First-principles data

- rutile TiO2, Mo-on-Ti substitution, charge -1, spin 3/2, about D2h symmetry, nucleus: Ti with 6 O at 1.92 to 2.00 Å, 3.56 Å from the atom with the most spin, mean of 4 alike: PBEsol on HSE06 geometries (remark: hardly checked against measurements for such a metal; much of the isotropic part may be the PAW potential's error; the orbital term is left out, and may be large) isotropic hyperfine parameter a for ⁴⁷Ti -0.45 MHz
- TiC (Fm-3m), Cl bound to the Ti vacancy, Cl next to 5 Ti and 6 C, host C displaced off the lattice sites, including the vacancy's formation, Cl taken from HCl with release of H2, removed Ti referred to the pure element: r2SCAN meta-GGA (remark: not checked against measurements) dissolution energy neglecting zero-point vibrations 6.94 eV, heat of solution with zero-point correction 6.96 eV
- N DB with three Ga back bonds near the Al2SiO5/(0001) GaN interface, 1.0 Å into the GaN from interface 2, the N face, (000-1), of GaN against Al2SiO5, total charge 0, reaction: N-H + H′2 → N-H′ + HH′: r2SCAN meta-GGA (remark: one path at one site in one model; only H's modes are counted; not checked against measurements) zero-point energy of the transition state minus that of the reactant state, with hydrogen -0.046 eV, forward-barrier shift from zero-point motion with deuterium -0.032 eV, ZPVE correction to the reverse reaction barrier with H -0.047 eV, zero-point energy correction to the reverse barrier for deuterium -0.033 eV, zero-point vibrational energy (ZPVE) correction to the energy of reaction, with H 0.001 eV, change in reaction energy due to zero-point energy, deuterated 0.001 eV
- amorphous In-Ga-Zn oxide (In:Ga:Zn = 2:1:1), Ga atom (bonded to 5 O; 3.35 Å from the defect) at an O vacancy with one H 2.6 Å away (charge -1; as H on metal; the missing O was bonded to 3 In; the metals nearest to the vacant site are In at 1.7 Å, In at 1.8 Å, In at 2.3 Å, In at 3.1 Å and Ga at 3.4 Å): LAK on r²SCAN geometries (remark: such values missed their lab check; a learned potential made the glass; it may ionize in a larger cell; metals trap two of the electrons, and in HSE06 such forms are almost never as stable as charge +1; the sign means little, as η is near 1) gallium-71 quadrupolar coupling C_Q 17.4 MHz